Compound & Space group & System & Method & Remark & Result \\
\hline
Si & - & defect pair of a substitutional Au impurity and a substitutional Te impurity (Au_{Si}–Te_{Si}), total magnetic moment 1 μB for q = 0 and 0 μB for q = -1 & DD-r2SCAN + one-dimensional multiphonon theory with HSE06 coupling & the carrier changes its orbital on the way; from an extrapolated curve; such values missed their lab check badly, and real capture can be far faster & direct multiphonon capture cross-section at 300 K (electron capture at charge 0) 1.4e-15 cm² \\
baddeleyite-type HfO₂ & - & O-site Se (Se_{O}), O site with Hf coordination number 4 and average bond distance 2.20 Å, supercell moment 0 μB for charge +4, 1 μB for charge +3, metastable atomic arrangement for charge +3 & HSE06 + one-dimensional multiphonon theory & it has rearranged away from the named sites; one charge is never the lowest (negative U); the host also self-traps holes; the repulsion is overstated; depends on where the coupling is taken; such values missed their lab check badly, and real capture can be far faster & direct multiphonon capture cross-section at 300 K (hole capture at charge +3) 1.1e-22 cm²; direct multiphonon capture cross-section at 450 K (hole capture at charge +3) 1.3e-21 cm²; direct multiphonon capture coefficient at 300 K (hole capture at charge +3) 7e-16 cm³/s; activation energy of the capture cross-section near 300 K (hole capture at charge +3) 0.17 eV \\
GaInO₄Zn & P2/m, monoclinic & Ga-site Co (Co_{Ga}), ordered cation arrangement, net magnetization 3 μB (q = +1), 4 μB (q = 0) & HISS + one-dimensional multiphonon theory with HSE06 coupling & the spin is unsure; a lower electronic state was found; other routes probably dominate; such values missed their lab check badly, and real capture can be far faster & direct multiphonon capture cross-section at 300 K (hole capture at charge 0) 2.3e-17 cm² \\
GaN & - & N-site Si (Si_{N}), total magnetic moment 1 μB for q = 0 and 0 μB for q = -1 & HISS + one-dimensional multiphonon theory with HSE06 coupling & other routes probably dominate; such values missed their lab check badly, and real capture can be far faster & direct multiphonon capture cross-section at 300 K (electron capture at charge 0) 1.1e-24 cm² \\
α-quartz O₂Si & - & Si-site P (P_{Si}), total magnetic moment 1 μB for q = 0 and 0 μB for q = -1, metastable configuration at q = 0 & r2SCAN + one-dimensional multiphonon theory with HSE06 coupling & one charge is never the lowest (negative U); one vibration describes it poorly; such values missed their lab check badly, and real capture can be far faster & direct multiphonon capture cross-section at 300 K (electron capture at charge 0) 3.2e-14 cm² \\
beta-N₄Si₃ & - & N-site As (As_{N}), N site with Si coordination number 3 and average bond distance 1.73 Å, supercell moment 1 μB for charge +1, 0 μB for charge 0, metastable atomic arrangement for charge 0 & DD-r2SCAN + one-dimensional multiphonon theory with HSE06 coupling & one charge is never the lowest (negative U); other routes probably dominate; such values missed their lab check badly, and real capture can be far faster & direct multiphonon capture cross-section at 300 K (hole capture at charge 0) 2.6e-23 cm² \\
4H-CSi & P6₃mc, hexagonal & C-site B (B_{C}), C_k site, net magnetic moment 2 μB when the charge is +1 and 1 μB when it is 0 & HSE06 + one-dimensional multiphonon theory & the carrier changes its orbital on the way; such values missed their lab check badly, and real capture can be far faster & direct multiphonon capture cross-section at 300 K (hole capture at charge 0) 5.8e-15 cm²; direct multiphonon capture cross-section at 150 K (hole capture at charge 0) 8.4e-15 cm²; direct multiphonon capture cross-section at 450 K (hole capture at charge 0) 4.6e-15 cm²; direct multiphonon capture coefficient at 300 K (hole capture at charge 0) 5.3e-08 cm³/s; activation energy of the capture cross-section near 300 K (hole capture at charge 0) -0.01 eV \\
alpha-Al2O3 & R-3c & P on Al's site, net spin 0 μB at charge 0 and 1 μB at charge -1 & DD-r2SCAN + one-dimensional multiphonon theory with HSE06 coupling & from an extrapolated curve; such values missed their lab check badly, and real capture can be far faster & direct multiphonon capture cross-section at 300 K (electron capture at charge 0) 3.2e-16 cm² \\